First-principles data

formula	theory	remark	thermochemical threshold E$_{th}$(0 K) [eV]
I⁺ fragment ion production via e⁻ + HfOI$_{2}$ → HfOI + I⁺ + 2e⁻ in the gas phase	B2GP-PLYP-D3(BJ)//ωB97X-D3(BJ)	not checked against measurements; includes a large, rough spin-orbit shift	13.93